First-principles data

Calculations on B-type Sc₂O₃ with an optimally tuned hybrid (PBE-based) yield a calculated excess of the least direct gap over the band gap, by the optimally tuned hybrid of 0.29 eV, a tuned share of exact exchange at short range of 25.2 % and a spread of the Wannier function that it's tuned on of 1.12 Å².
Calculations on O3-NaScO2 (space group R-3m) with an optimally tuned hybrid (PBE-based) yield a calculated excess of the least direct gap over the band gap, by the optimally tuned hybrid of 0.73 eV, a tuned share of exact exchange at short range of 27.7 % and a spread of the Wannier function that it's tuned on of 1.08 Å².
Calculations on γ-Mg₂GeO₄ with an optimally tuned hybrid (PBE-based, with a spin-orbit correction) yield a calculated excess of the least direct gap over the band gap, by the optimally tuned hybrid of 0.00 eV.
With an optimally tuned hybrid (PBE-based, with a spin-orbit correction), we obtain for CuYBaS₃ (space group Cmcm) a calculated excess of the least direct gap over the band gap, by the optimally tuned hybrid of 0.27 eV.
With an optimally tuned hybrid (PBE-based, with a spin-orbit correction), we obtain for chalcopyrite InGaP2 (space group I-42d) a calculated excess of the least direct gap over the band gap, by the optimally tuned hybrid of 0.00 eV.
Calculations on CdCu₂SiSe₄ (space group I4̄2m) with an optimally tuned hybrid (PBE-based, with a spin-orbit correction) yield a calculated excess of the least direct gap over the band gap, by the optimally tuned hybrid of 0.00 eV.
Calculations on corundum-type Nb₂Mg₄O₉ with an optimally tuned hybrid (PBE-based, with a spin-orbit correction) yield a calculated excess of the least direct gap over the band gap, by the optimally tuned hybrid of 0.00 eV.
With an optimally tuned hybrid (PBE-based, with a spin-orbit correction), we obtain for SnZrSe₄ (space group Imm2) a calculated excess of the least direct gap over the band gap, by the optimally tuned hybrid of 0.32 eV.